formula, symmetry, theory, compression modulus [GPa]
IrWSb4C6O6F26, P1, r2SCAN+rVV10, 15